DFT results

Crystal  System  Method  Remark  Result
reaction HI* → H* + I* on Al-terminated θ-CuAl2(001) precovered with 13.7 O per nm²  surface cell area 1.46 nm²  RPBE//rev-vdW-DF2  the layer has a lower arrangement that the search missed; the barrier may be far too high, as the path may not begin at the reactant's lowest pose; the saddle has no imaginary mode on a rigid slab; the surface itself rearranges; counts from the reactant's rearranged layer; the top may be too high, as its layer is in a higher form than the reactant's; may include a further rebuilding of the surface; the saddle is mainly another motion than the bond's breaking  TS energy vs. gas-phase reactant 1.99 eV
second transition state (TS2) in the mechanism by which HF cleaves the Si–N bond of Si(OH)$_3$-NHBH$_2$ (a cluster representing SiBN) in water  3 further explicit waters, etchant at 1 mol/L, associative path; at this point: Si-N breaks and H transfer  B3LYP-D4/C-PCM  -  interatomic distance r(Si-N) for the bond to the departing group 1.925 Å; imaginary frequency (absolute value) 1089 cm-1